Computed values

| compound | space group | system | theory | remark | result |
|---|---|---|---|---|---|
| tetragonal IrNbSr | P4/nmm | - | vdW-DF-cx | - | average DOS within approximately ±0.4 eV of the Fermi level 0.810 states/eV per atom |
| tetragonal As₅Sc₄Ti | I4/m | neutral missing As atom (next to 4 Sc and 2 Ti), 40-site supercell | r²SCAN+rVV10 | - | average DOS within approximately ±0.4 eV of the Fermi level 0.362 states/eV per atom |
| rhombohedral BrHHfSe | R3m | 2D slab, 2-layer-thick film | HISS+SOC | doubtful | electron affinity (EA) 5.01 eV |
| tetragonal H₄K₂Mg | I4/mmm | (100) facet, t_film = 10.0 Å | r²SCAN | - | surface energy 0.40 J/m2 |
| tetragonal CaPt₄Si₂ | P4₂/mnm | neutral missing Pt atom, 28-site supercell | r²SCAN | - | average outward displacement of the defect's nearest neighbors -0.040 angstrom; largest displacement magnitude among host-lattice atoms 0.142 angstrom |
| monoclinic HgSe₂Te₃Zn₄ | Cm | - | r²SCAN | - | unit cell dimension a 7.373 angstrom; b-axis lattice constant 4.257 angstrom; unit cell dimension c 17.68 angstrom |
| tetragonal Al₄Cu₃Mn | P4/mmm | neutral missing Al atom (14-fold site), supercell size: 32 atoms, reference: pure elements | r²SCAN | - | defect formation energy 1.57 eV |
| trigonal Pd₂Te₃ | P3̄m1 | neutral Te interstitial, supercell size: 30 atoms, chemical potential limit: Te-rich | PBEsol | - | defect formation energy 1.69 eV |